Calculated properties

RPBE run on AsCuTe (Pnma), (100)-oriented surface (remark: relaxed again to a volume 9% larger than its try's) finished: RPBE ΔE_ads(*O) = 1.482 eV, E_ads of OOH (RPBE) = 4.29 eV, RPBE ΔΔE_ads (O − OOH) = -2.81 eV
RPBE run on enargite-type Cu3S4Sb finished: RPBE ΔE_ads(*O) = 2.07 eV, E_ads of OH (RPBE) = 1.04 eV, RPBE ΔΔE_ads (O − OH) = 1.02 eV
RPBE run on Cu2PbSe2Te (Imm2), (101)-oriented surface finished: RPBE ΔE_ads(*O) = 1.34 eV, E_ads of CO (RPBE) = -0.43 eV, RPBE ΔΔE_ads (O − CO) = 1.77 eV
RPBE run on Y2GaSe (Cmcm), (010) surface finished: RPBE ΔE_ads(*O) = -0.459 eV
RPBE run on Pd3Sr2 (Cmce), (010)-oriented surface finished: RPBE ΔE_ads(*O) = -1.53 eV, RPBE ΔE_ads(*C) = 2.87 eV, RPBE adsorption energy of C relative to that of O = 4.40 eV
RPBE run on LaSn2 (Cmmm), (010)-oriented surface finished: RPBE ΔE_ads(*O) = -1.337 eV
RPBE run on alpha-NbPt3, (100)-oriented surface, slab: large finished: RPBE ΔE_ads(*O) = -0.65 eV
RPBE run on Ti4SiN2 (Cmcm), (130) surface finished: RPBE ΔE_ads(*O) = -2.469 eV
RPBE run on CoScSn (Pnma), (101)-oriented surface finished: RPBE ΔE_ads(*O) = -1.917 eV
RPBE run on CuMnZr4 (I422), (100)-oriented surface, slab: large finished: RPBE ΔE_ads(*O) = -2.937 eV
RPBE run on C3Ta2Zr (P-3m1), (10-12)-oriented surface, slab: large finished: RPBE ΔE_ads(*O) = -0.053 eV
RPBE run on B1 thorium monocarbide, (100)-oriented surface finished: RPBE ΔE_ads(*O) = -1.13 eV
RPBE run on AgIrLu2 (Fm-3m), (110)-oriented surface finished: RPBE ΔE_ads(*O) = -1.902 eV
RPBE run on RuNbO4 (C2/m), (201) surface finished: RPBE ΔE_ads(*O) = 0.83 eV, RPBE ΔE_ads(*Cl) = -0.47 eV, RPBE adsorption energy of O relative to that of Cl = 1.30 eV
RPBE run on B2 AlSc (Pm-3m) finished: RPBE ΔE_ads(*O) = -2.747 eV
RPBE run on Au5V (C2/m), (11-2)-oriented surface, slab: large finished: RPBE ΔE_ads(*O) = -0.624 eV